## BaPbZn2Sb2F2 (space group P4mm), 1/1 superlattice
DFT-HSE06 results
computed E_g: 0.66 eV

## Fe6AlGa (space group Pmmn), 2/2 superlattice
PET-OMat-S (machine-learned potential) results
K_0: 118 GPa

## Nb2IrPtSi2 (space group P21/c), 2 + 2 superlattice
DFT-r2SCAN results
average volume per atom: 15.0 Å3/atom

## HfTiV4Mo2N4 (space group Pmn2_1), 2/2 superlattice
SG4 results
remark: doubtful: it includes the strain energy of another functional's geometry
formation energy from the elements: -0.87 eV atom⁻¹

## Na2Sr2ZnHgBi2 (space group P-4m2), 3 + 3 superlattice
DFT-PBEsol results
computed E_g: 0.21 eV

## LaPtCu2 (space group R3m)
PET-OMat-S (machine-learned potential) results
Hill shear modulus: 28.37 GPa
E_Hill: 76.19 GPa
elastic tensor component C11: 129.9 GPa
elastic tensor component C12: 58.89 GPa
elastic tensor component C13: 56.27 GPa
elastic tensor component C33: 124.3 GPa

## CrSCl, sheet
HISS results
largest local magnetic moment (spin contribution): 3.024 μ_B

## FeCl2, sheet, two layers, parallel, Cl over Fe
r2SCAN+rVV10 results
work function: 5.43 eV